Computed values

Compound  Space group  System  Method  Remark  Result
monoclinic ordered Sn0.5Ge0.5Te  Cm, No. 8  -  DFT (LDA)  -  d_min(Te–first shell) 2.826 Å; longest Te–neighbour distance in the first coordination sphere 3.242 Å
monoclinic VPtTe4  P2/m, No. 10  -  PBE+D3(BJ)  -  d_min(Te–first shell) 2.680 Å; longest Te–neighbour distance in the first coordination sphere 2.743 Å
monoclinic ordered WSe1.25Te0.75  Cm, No. 8  -  PBE+D3(BJ)  -  d_min(Te–first shell) 2.711 Å; longest Te–neighbour distance in the first coordination sphere 2.724 Å
TeMoO6  -  nanosheet, +1.5% biaxial strain in its plane  DFT-PBEsol  doubtful  d_min(Te–first shell) 1.764 Å
W2Mo2Se7Te  Pm  -  rev-vdW-DF2  -  d_min(Te–first shell) 2.712 Å; longest Te–neighbour distance in the first coordination sphere 2.718 Å
Zr3TiO6Te2  Pm  -  DFT (r2SCAN)  -  d_min(Te–first shell) 2.717 Å; longest Te–neighbour distance in the first coordination sphere 2.899 Å
monoclinic Zn2Hg2Se3Te  Pm, No. 6  -  DFT-PBEsol  -  d_min(Te–first shell) 2.614 Å; longest Te–neighbour distance in the first coordination sphere 2.753 Å
monoclinic Pt4S3Se3Te2  Pm, No. 6  -  PBE+D3(BJ)  -  d_min(Te–first shell) 2.635 Å; longest Te–neighbour distance in the first coordination sphere 2.670 Å
monoclinic Pb4SSeTe2  P2/m, No. 10  -  DFT-PBE  -  d_min(Te–first shell) 3.239 Å; longest Te–neighbour distance in the first coordination sphere 3.287 Å
monoclinic Cd6Hg2MgZnTe10  Pm, No. 6  -  DFT-PBE  -  d_min(Te–first shell) 2.690 Å; longest Te–neighbour distance in the first coordination sphere 2.880 Å
monoclinic ordered MoSe0.75Te1.25  Pm, No. 6  -  rVV10  -  d_min(Te–first shell) 2.734 Å; longest Te–neighbour distance in the first coordination sphere 2.839 Å
monoclinic Sn4GeS3Te2  Cm, No. 8  -  DFT-PBEsol  -  d_min(Te–first shell) 2.869 Å; longest Te–neighbour distance in the first coordination sphere 3.208 Å
monoclinic In5Ga3Te3Se5  Cm, No. 8  -  PBE+D3(BJ)  -  d_min(Te–first shell) 2.668 Å; longest Te–neighbour distance in the first coordination sphere 2.822 Å
monoclinic AgGaSeTe  Cm, No. 8  -  DFT (r2SCAN)  -  d_min(Te–first shell) 2.778 Å; longest Te–neighbour distance in the first coordination sphere 3.253 Å
monoclinic Ti5Te2Se2  C2/m, No. 12  -  DFT-PBEsol  -  d_min(Te–first shell) 2.754 Å; longest Te–neighbour distance in the first coordination sphere 2.904 Å
BiSbSeTe2  C2/m  -  PBE+D3(BJ)  -  d_min(Te–first shell) 2.966 Å; longest Te–neighbour distance in the first coordination sphere 3.065 Å